First-principles data

vdW-DF2 gives a platinum substitutional on rhodium (PtRh) in rhombohedral KRhO2 (R-3m) (1/7 substitution) an energy of substitution of 1.78 eV. HSE06 predicts that a (0001) surface slab of NbCo3 (~14 Å thick) has a calculated band gap of 0.00 eV.